First-principles data

The (0001) surface of MgAg3 (space group P63/mmc) (4.7 Å film) was studied in HSE06, where its calculated energy band gap equals 0.00 eV. Zr$_{2}$Rh$_{12}$AlGa (space group I4/mmm, no. 139) was studied in PBEsol, where its density of states within about 0.4 eV of the Fermi energy equals 0.871 states/eV per atom and its enthalpy of mixing ΔH$_{mix}$ from the P4/mmm end members ZrRh$_{6}$Ga and ZrRh$_{6}$Al equals -1.102 meV/atom. A (110)-oriented slab of ZrTiCu (about 9 Å thick, with lithium in place of the outermost copper) was studied in PBEsol, where its mean nearest-neighbour (NN) spacing equals 2.730 angstrom, its out-of-plane distance between the outermost atoms equals 9.145 angstrom and its nearest-neighbour distance from a substitution site to the rest of the slab equals 3.058 angstrom. Cd4Sn4Se5STe2 (space group I4mm) was studied in r2SCAN, where its crystallographic density D$_{x}$ equals 6.342 g cm⁻³, its mean nearest-neighbour (NN) spacing equals 2.830 angstrom, its unit-cell edge length a equals 5.924 angstrom, its c equals 23.98 angstrom, its mean interatomic distance between selenium and its 6 nearest neighbouring atoms equals 2.971 angstrom and its mean interatomic distance between sulfur and its 6 nearest neighbouring atoms equals 2.943 angstrom. ordered Rb$_{0.5}$Li$_{0.5}$Br (space group P4/nmm, no. 129) was studied in SCAN, where its calculated energy band gap equals 4.51 eV. YCuIn (space group P$\bar{6}$2m, no. 189) was studied in LDA (remark: doubtful), where its density of states within about 0.2 eV of the Fermi energy equals 0.463 states/eV per atom. Within HSE06, a neutral Pb antisite on the Ni site in Na$_{2}$NiPbO$_{4}$ (space group P2/m, no. 10) (32-atom cell, chemical potentials of the pure elements) (remark: doubtful: it includes the strain energy of another functional's geometry) is found to have a formation energy E$_{f}$ of 2.93 eV. A neutral C interstitial in TaRu2Pt (space group P4/mmm) (32-atom cell, from the pure elements) was studied in MACE-MPA-0 (machine-learned potential), where its formation energy E$_{f}$ equals 1.17 eV. Within PET-OMat-S+D3(BJ) (machine-learned potential), Mg$_{2}$HgZnS$_{4}$ (space group I$\bar{4}$2m, no. 121) (remark: without LO-TO splitting) is found to have an ω$_{max}$(Γ) of 357 cm-1. Within r2SCAN+rVV10+SOC, a neutral vacant Cu site (site 3 of 3) in ScCu$_{9}$In$_{2}$ (space group C2/m, no. 12) (36-atom cell, chemical potentials of the pure elements) (remark: doubtful: it includes the strain energy of another functional's geometry) is found to have a formation energy E$_{f}$ of 1.13 eV. The (001) surface of NbAu4 (space group I4/mmm) (10.2 Å film) was studied in rev-vdW-DF2, where its density of states within about 0.2 eV of the Fermi energy equals 0.472 states/eV per atom. Ta$_{2}$IrAl$_{3}$(10$\bar{1}$0) (space group P6$_{3}$/mmc, no. 194) (4.4 Å thick layer) was studied in PBEsol, where its density of states within about 0.2 eV of the Fermi energy equals 1.013 states/eV per atom.